Calculated properties

| Compound | Space group | Functional | Interband part of Im ε(ω) at a photon energy of 0.5 eV | Interband part of Im ε(ω) at a photon energy of 0.75 eV | Interband part of Im ε(ω) at a photon energy of 1 eV | Interband part of Im ε(ω) at a photon energy of 1.25 eV | Interband part of Im ε(ω) at a photon energy of 1.5 eV | Interband part of Im ε(ω) at a photon energy of 2 eV |
|---|---|---|---|---|---|---|---|---|
| InCuMg2 | I4/mmm | r2SCAN | 115 | 67 | 42 | 24 | 17 | 18 |